Computed values

| Compound | Space group | Case | Method | Result |
|---|---|---|---|---|
| YAgAu2 | I4/mmm | - | r2SCAN+SOC | mean density of states in a window of roughly ±0.2 eV centred on EF 0.443 states/eV per atom; mean magnitude of the group velocity on the Fermi surface 7.536 10⁵ m/s |
| BaSrCaFeO5 | Imm2 | under 8 GPa pressure | MVS | mean density of states in a window of roughly ±0.2 eV centred on EF 0.287 states/eV per atom; spin polarization near the Fermi level 98.49 % |
| Y2PdZnAl4 | Amm2 | - | HSEsol | mean density of states in a window of roughly ±0.2 eV centred on EF 0.258 states/eV per atom |
| YbNi4Cd | F-43m | - | AM05 | mean density of states in a window of roughly ±0.2 eV centred on EF 2.143 states/eV per atom |
| CeNi2B2C (cerium nickel borocarbide) | I4/mmm | - | PBEsol | mean density of states in a window of roughly ±0.2 eV centred on EF 0.948 states/eV per atom |
| K6Zn3O | C2/m | - | rev-vdW-DF2 | mean density of states in a window of roughly ±0.2 eV centred on EF 0.439 states/eV per atom |
| HfZrPdZn | P4mm | - | r2SCAN+SOC | mean density of states in a window of roughly ±0.2 eV centred on EF 0.837 states/eV per atom; mean magnitude of the group velocity on the Fermi surface 3.032 10⁵ m/s |
| ZrMoN | P4/nmm | - | PBEsol | mean density of states in a window of roughly ±0.2 eV centred on EF 0.434 states/eV per atom; isotropic shear modulus μ (Hill approximation) 144.2 GPa; modulus of elasticity (Hill average) 365.6 GPa; stiffness matrix element C11 465.6 GPa; stiffness matrix element C12 161.3 GPa; stiffness matrix element C13 158.0 GPa |
| CuNi2Co3 | P4/mmm | - | PBEsol+SOC | mean density of states in a window of roughly ±0.2 eV centred on EF 1.147 states/eV per atom; maximum local spin moment 1.674 Bohr magnetons; maximum absolute site-resolved orbital moment m_orb 0.090 Bohr magnetons |
| MgZnAl | F-43m | - | r2SCAN+rVV10 | mean density of states in a window of roughly ±0.2 eV centred on EF 0.330 states/eV per atom; mean magnitude of the group velocity on the Fermi surface 10.46 10⁵ m/s |
| WC-type zirconium monosulfide | - | -1% equibiaxial strain in (10-10) | GFN1-xTB (tight binding) | mean density of states in a window of roughly ±0.2 eV centred on EF 1.377 states/eV per atom; mean magnitude of the group velocity on the Fermi surface 0.631 10⁵ m/s; strain energy 1.498 meV atom⁻¹; mean biaxial stress (tension positive) -1.319 GPa |
| Heusler HfPd2Sn | Fm-3m | - | optB86b-vdW | mean density of states in a window of roughly ±0.2 eV centred on EF 0.410 states/eV per atom; mean magnitude of the group velocity on the Fermi surface 5.248 10⁵ m/s; stiffness matrix element C11 156.3 GPa; stiffness matrix element C12 161.8 GPa; stiffness matrix element C44 68.47 GPa |
| TiAuAl2 | P4/mmm | - | r2SCAN+rVV10 | mean density of states in a window of roughly ±0.2 eV centred on EF 0.434 states/eV per atom; mean magnitude of the group velocity on the Fermi surface 5.287 10⁵ m/s |
| MoAs2 | C2/m | at 20 GPa | r²SCAN | mean density of states in a window of roughly ±0.2 eV centred on EF 0.247 states/eV per atom; isotropic shear modulus μ (Hill approximation) 125.0 GPa; modulus of elasticity (Hill average) 319.3 GPa; Poisson's ratio νH in the Hill approximation 0.277; polycrystalline longitudinal sound velocity 6.747 km s⁻¹; transverse sound velocity vt of the polycrystalline aggregate 3.747 km s⁻¹ |
| hexagonal Pd2Ge | - | - | SOGGA11 | mean density of states in a window of roughly ±0.2 eV centred on EF 0.262 states/eV per atom |
| Rh3AsP | I212121 | - | r²SCAN | mean density of states in a window of roughly ±0.2 eV centred on EF 0.472 states/eV per atom |
| NiAs-type ScTe | P63/mmc | -1.5% uniaxial strain along [11-20] | TM | mean density of states in a window of roughly ±0.2 eV centred on EF 0.798 states/eV per atom; mean magnitude of the group velocity on the Fermi surface 3.234 10⁵ m/s; uniaxial stress σ (positive in tension) -0.951 GPa |
| MgPt5As | P4/mmm | - | r²SCAN | mean density of states in a window of roughly ±0.2 eV centred on EF 0.398 states/eV per atom |
| Y3Zr | Pm-3m | - | LDA | mean density of states in a window of roughly ±0.2 eV centred on EF 1.220 states/eV per atom; mean magnitude of the group velocity on the Fermi surface 3.352 10⁵ m/s |
| Ti2CuB2 | Cmmm | - | HSE12s | mean density of states in a window of roughly ±0.2 eV centred on EF 0.294 states/eV per atom |
| SrNi3Si2 | P6/mmm | - | optB88-vdW | mean density of states in a window of roughly ±0.2 eV centred on EF 0.670 states/eV per atom |
| RaN2 | C2/c | - | PBEsol+SOC | mean density of states in a window of roughly ±0.2 eV centred on EF 0.532 states/eV per atom |
| Cu3PS4 (copper thiophosphate) | P-43m | - | LDA | mean density of states in a window of roughly ±0.2 eV centred on EF 0.134 states/eV per atom |
| Ga4Sb3P | P-43m | uniaxially strained by -4.5% along [111] | r²SCAN | mean density of states in a window of roughly ±0.2 eV centred on EF 0.018 states/eV per atom; strain energy 19.48 meV atom⁻¹; uniaxial stress σ (positive in tension) -5.186 GPa |